gaseous TaF4(OiPr)⁺ (doublet, cation of: tetrafluoro(isopropoxo)tantalum) was studied in ωB97X-D3(BJ), where its Hirshfeld partial charge on tantalum equals 1.13 e, its lowest Hirshfeld (stockholder) charge at any one fluorine centre equals -0.16 e, its highest net charge on an individual fluorine atom from Hirshfeld population analysis equals -0.15 e, its OiPr Hirshfeld charge equals 0.47 e, its net Hirshfeld spin population at the Ta site equals 0.02 and its minimum Hirshfeld spin population on any F atom equals 0.00.
The reaction Si-N + H2O → Si-OH + H-N of one molecule with one Si-N bond in amorphous SiOCN with 11% H (modelled as Si40O40N18C10H14) (at one 1.68 Å bond picked for a low transition state, with the attacked Si bonded to 3 O and 1 N, and the leaving N to 1 H and 2 Si at angles of 118° and 125° to the bond) was studied in PBE0-D3(BJ) on r²SCAN+rVV10 geometries (remark: the same calculation in r2SCAN+rVV10 missed its lab check on reaction energies; the glass is a bond-switching model; the attacked bond doesn't fully break), where its energy of reaction from the separated gas molecule and glass, negative when energetically favored equals -1.01 eV.
H<sub>2</sub>O* + O* → 2 OH* on the Ru(10-11) surface was studied in harmonic transition-state theory on optB88-vdW//rev-vdW-DF2 (remark: the same calculation in rev-vdW-DF2 missed its lab check on barriers), where its log10 of the forward rate constant in site⁻¹ s⁻¹ at 200 °C and unit coverages equals 8.3, its log10 of the forward rate constant in site⁻¹ s⁻¹ at 300 °C and unit coverages equals 8.8, its log10 of the forward rate constant in site⁻¹ s⁻¹ at 400 °C and unit coverages equals 9.2 and its log10 of the reverse rate constant in s⁻¹ at 300 °C, per site at unit coverages equals 7.9.
polar o-phase (Pca21) Hf<sub>0.5</sub>Zr<sub>0.5</sub>O<sub>2</sub>(001) with RuAl(110) top and bottom contacts shorted together (8 cation planes thick, ordered alloy, CsCl-type RuAl strained to fit the film, abrupt single-domain model, polarization counted from cubic fluorite, polarized from bottom to top, with one O vacancy in the outermost layer at the top interface, one per 79 Å², neutral cell, planes counted from the interface that the polarization points away from) was studied in r²SCAN+rVV10 (remark: not checked against measurements), where its Bader charge averaged over the cations in cation plane 7 equals 2.66 e and its Bader charge averaged over the cations in cation plane 8 equals 2.28 e.
Within r²SCAN-D4//ωB97X-D3(BJ), the gas-phase dissociative ionization e⁻ + TaCl4(NEtMe) → TaCl3(NEtMe)⁺ + Cl + 2 e⁻ (remark: not checked against measurements) is found to have a thermochemical threshold at 0 K of 10.12 eV.
Within PBEsol on rescaled r²SCAN geometries (VASP), Se_Si at the (4,4) quadruple Shockley stacking fault (4SSF) on (0001) in hexagonal SiC (P6<sub>3</sub>mc, No. 186) (4H phase, Zhdanov symbol read toward the Si-terminated face, defect charge 0, with respect to its quasi-cubic bulk site) (remark: not checked against measurements; a lower structure may be missing) is found to have an E<sub>site</sub> (hexagonal stacking, 0.9 Å from the fault midplane toward the anion face) of 0.277 eV and an E<sub>seg</sub> (cubic stacking, 1.6 Å from the fault midplane toward the cation face) of -0.038 eV.
An O atom (bonded to 1 In, 2 Ga and 1 Zn; 3.41 Å from the defect) at interstitial H (charge -1; as a hydroxyl; nearest metals Zn at 2.5 Å, Zn at 2.6 Å, In at 2.6 Å, In at 2.8 Å and Ga at 2.9 Å) in InGaZnO<sub>4</sub> in the amorphous state was studied in HSE06 on r²SCAN geometries (remark: such values missed their lab check; a learned potential made the glass; metals trap two of the electrons, and in HSE06 such forms are almost never as stable as charge +1; includes a lasting rearrangement of the glass), where its ¹⁷O quadrupole coupling constant (C_Q) equals 2.32 MHz.
N₂H₄(ads) → 2 NH₂(ads) on Mo(321) was studied in rev-vdW-DF2, where its length of the breaking N-N bond at the TS equals 1.69 Å, its magnitude of the imaginary frequency at the transition state in the rigid-slab approximation equals 537 cm-1, its transition-state net Bader charge of the adsorbate equals -0.13 e and its ΔZPE‡ (forward) equals -0.09 eV.
Within r²SCAN-D4//ωB97X-D3(BJ), the gas-phase dissociation NEtMe2 → NEtMe + CH3 (parent molecule: ethyldimethylamine) (remark: not checked against measurements) is found to have a 0 K bond dissociation energy of 2.84 eV.
Within B2GP-PLYP-D3(BJ)//ωB97X-D3(BJ), the gas-phase ion-pair formation e⁻ + NbI4 → NbI3⁺ + I⁻ + e⁻ (remark: not checked against measurements) is found to have a thermochemical threshold at 0 K of 7.37 eV.
The ligand transfer F* + Zn(CH3)2 → CH3* + ZnF(CH3), which hands CH3 to a top Hf atom (originally bonded to 5 F and 3 O) on fluorinated (-111) facet of m-HfO<sub>2</sub> carrying 18.3 F per square nanometre (in-plane supercell area: 1.31 nm2) was studied in r²SCAN+rVV10 (remark: not checked against measurements; the starting site has a lower form; the surface is metastable, as it has a lower form), where its pre-reaction adsorption energy, negative for a bound state equals -0.46 eV, its reaction energy from the separated reactants to the separated products equals 1.23 eV, its reaction energy from the separated reactants to the adsorbed products, before desorption equals -0.41 eV and its reaction energy of the product desorption step equals 1.63 eV.
A C-on-N substitution in alpha-Si<sub>3</sub>N<sub>4</sub> (at the 2a Wyckoff position with 3 Si nearest neighbours, average distance 1.73 Å) was studied in HSE06 hybrid DFT, where its nearest-neighbor C-N distance (charge state +1) equals 1.65 Å, its displacement of C from the lattice site in charge state +1 equals 0.60 Å, its nearest-neighbor C-Si distance (charge state 0) equals 1.81 Å and its displacement of C from the lattice site in charge state 0 equals 0.02 Å.
Cleavage through a sheet of Sb on Cu sites in the (100) plane of Cu (Fm-3m) (3.92 Sb per nm² or 1 per 4 primitive cells of the plane, neutral cell, cut between atomic planes 1.79 Å apart) was studied in r2SCAN meta-GGA, where its unrelaxed E<sub>sep</sub> (opening δ = 0.25 Å) equals 0.228 J/m², its unrelaxed E<sub>sep</sub> (opening δ = 0.45 Å) equals 0.560 J/m², its unrelaxed E<sub>sep</sub> (opening δ = 0.52 Å) equals 0.685 J/m², its unrelaxed E<sub>sep</sub> (opening δ = 0.65 Å) equals 0.916 J/m², its unrelaxed E<sub>sep</sub> (opening δ = 0.9 Å) equals 1.323 J/m² and its unrelaxed E<sub>sep</sub> (opening δ = 1.4 Å) equals 1.906 J/m².
Within optB88-vdW//r²SCAN+rVV10, the reaction [C4H7O]* + HfCl4 → Cl* + [C4H7O]HfCl3* at a full inhibitor layer of butanal (bound by butanal → C4H7O* + ½ H2; 5.6 per nm²) on bare (100) face of TiN (1.78 nm² periodic slab model) (remark: not checked against measurements; in the adsorbed product the ligand only bridges to the surface) is found to have a reaction energy with the products still adsorbed, referenced to the separated reactants of 0.03 eV.
tetragonal In (I4/mmm, No. 139) (at the r2SCAN equilibrium geometry) was studied in DFT (PBEsol), where its ρ₀λ product along a (constant mean free path approximation) equals 7.48 ×10⁻¹⁶ Ω m², its ρ₀λ product along c (constant mean free path approximation) equals 7.34 ×10⁻¹⁶ Ω m² and its resistivity × mean free path (constant MFP, based on direction-averaged conductivity) equals 7.43 ×10⁻¹⁶ Ω m².
an isolated neutral B–Ta atom pair (lowest state identified, atoms colliding head-on, vs. initial relative kinetic energy) was studied in scalar-relativistic ωB97M-V (remark: not checked against measurements), where its classical turning point at 1000 eV equals 0.4136 Å and its classical turning point at 3000 eV equals 0.2698 Å.